Simulation summary

formula & case & functional & SiCl kinetic energy perpendicular to the surface at 4.82 fs [eV] & SiCl kinetic energy perpendicular to the surface at 9.72 fs [eV] & SiCl kinetic energy perpendicular to the surface at 14.73 fs [eV] & SiCl kinetic energy perpendicular to the surface at 20.75 fs [eV] & SiCl kinetic energy perpendicular to the surface at 26.05 fs [eV] & SiCl kinetic energy perpendicular to the surface at 32.43 fs [eV] \\
\hline
α-cristobalite SiO$_2$(101) with a single-silanol density of 4.9 nm⁻², plus 0.6 HCl/nm² & recoil ejection of SiCl from the surface, single trajectory, recoil energy 41.5 eV, whole SiCl group kicked along the outward surface normal, 3 Si–O bonds to the surface, group's Si atom 3.51 Å below the topmost atom, 1.63 nm² cell, 0 K & r2SCAN molecular dynamics & 38.63 & 33.02 & 27.95 & 24.56 & 22.78 & 21.21 \\